First-principles data

## Sb2Se3, sheet
PBE+D3(BJ) results
computed minimum direct band gap: 0.848 eV

## VNbCSi (No. 160), biaxially strained by -1.5% in the (0001) plane, cell otherwise fixed
DFT (PBE) results
average DOS within approximately ±0.2 eV of the Fermi level: 0.918 states/eV per atom
average Fermi velocity: 3.399 10⁵ m/s
ΔE vs. the undeformed cell: 7.961 meV atom⁻¹
mean in-plane stress σ∥ (positive = tensile): -6.180 GPa